Calculated properties

According to BEEF-vdW, BiSe3Sn in R-3 has an electron effective mass of 0.12 m₀.
At the PBEsol+DMFT level, CuMoPtTa in Pmmm (lattice parameters set to TaMoIrPt values) shows a highest long-lived on-site d-electron moment in the paramagnetic (PM) phase of 0.240 μ_B, a largest equal-time local magnetic moment of any d shell of 1.774 μ_B and a quasiparticle mass renormalisation of 1.118.
According to SCAN+rVV10, TlInCl4Br2 in P1 (remark: doubtful) has a reciprocal of the direction-averaged inverse hole effective mass of 2.754 m₀.
According to DFT-LDA, Bi3InS6 in R3m has an E_f of -0.62 eV per atom.
At the DFT (PBEsol) level, HfMoV4 in F-43m shows a compression modulus of 194 GPa.
At the PET-OMAD-S (machine-learned potential) level, CaMgPb in Pnma shows a G_Hill of 25.97 GPa, a VRH-averaged elastic modulus E of 62.87 GPa, a VRH Poisson's ratio of 0.211, a longitudinal sound speed in the polycrystalline material of 3.582 km s⁻¹, a vt (polycrystal) of 2.168 km s⁻¹ and a Debye temperature ΘD from the average sound velocity of 237.2 K.
At the AM05 level, BrF4I3Rb4 in Amm2 shows an electron effective mass of 0.85 m₀.
According to DFT (PBEsol), AlGa2Ir3Rh3Sc3 in Imm2 has a longitudinal sound speed in the polycrystalline material of 5.396 km s⁻¹, a vt (polycrystal) of 2.931 km s⁻¹ and a Debye temperature ΘD from the average sound velocity of 397.7 K.